DFT results

Within DFT (PBEsol), a neutral missing cerium atom (VCe) in CeCuGe [P63/mmc] (supercell of 24 atoms) is found to have an average displacement of first-nearest-neighbor atoms away from the defect site of 0.002 Å and a maximum change in position of a host atom of 0.063 Å.
Within DFT (r2SCAN), the (110) surface plane of orthorhombic SnTi3 (10.0 Å slab) is found to have a mean nearest-neighbour distance of 2.720 Å, a separation of the film's two opposite outermost atomic planes of 8.587 Å and a minimum nearest-neighbour distance of 2.599 Å.